Computed values

formula, case, functional, length of the N-C bond before it breaks [Å]
otherwise H-covered GaN(000-1), "reaction CH3* → CH3(g) (desorption of a radical) at a surface N atom, H on three top atoms in four, a neighbouring N bears H, 1.05 nm² cell", r²SCAN+rVV10, 1.48
otherwise H-covered AlN(0001)-(2×2) N-adatom surface, "reaction C2H5* → C2H5(g) (desorption of a radical) at a surface N adatom, with an H-terminated Al neighbour, 1.00 nm² supercell", r²SCAN+rVV10, 1.48